Simulation summary

Q: What does r²SCAN + Landauer transport give for Ta-doped Σ27 (115)[11̄0] symmetric tilt grain boundary in fcc Cu (substituting for Cu, 3.01 solute atoms per nm²) (remark: this method missed its lab check on pure metals' clean boundaries; may depend on the cell's size; may not be converged)?
A: The excess specific resistance relative to the clean boundary is 0.334 fΩ m², the area-specific resistance is 0.455 fΩ m², the ⟨R⟩, average electron reflection probability is 33.9 % and the ballistic Landauer conductance per unit area is 0.7459 ×10¹⁵ S/m².

Q: What does PBEsol give for germanium(II) telluride in R3m (polar rhombohedral structure, in shear on (11-20) along [-1101], other stresses relaxed)?
A: The Cauchy shear stress at 7% shear strain is 3.28 GPa, the Cauchy shear stress at 10.5% shear strain is 3.80 GPa, the Cauchy shear stress at 12.2% shear strain is 3.89 GPa, the Cauchy shear stress at 14% shear strain is 3.85 GPa and the Cauchy shear stress at 17.5% shear strain is 3.50 GPa.